Calculations on a single Co adatom on Ru(0001) with Ga in a quarter of its top layer with DFT-PBEsol (remark: the added element's arrangement is assumed) yield a shortest interatomic distance to Ru at the equilibrium adsorption site (lowest in energy) of 2.32 Å, a zad − z_top(clean) at the lowest-energy site of 1.41 Å, an atoms-in-molecules (AIM) charge at the lowest-energy site of 0.10 e and an adatom local spin magnetic moment, magnitude, by Hirshfeld analysis at the energetically most favourable site of 1.65 μB.